Fe3 Ni1 Ti8 [P422, no. 89] by PET-OMat-S (machine-learned potential) (remark: without LO-TO splitting) => highest-frequency Γ mode without LO–TO splitting 306 cm⁻¹